DFT results

Compound; Case; Functional; Ni 3d share of the orbital emptied by vertical ionization [%]; Cl 3p share of the orbital emptied by vertical ionization [%]; Root-mean-square radius of the orbital emptied by vertical ionization [Å]
gaseous NiCl2(tmeda); name: dichloro(tetramethylethylenediamine)nickel; ωB97M-V//ωB97X-D3(BJ); 60; 38; 1.6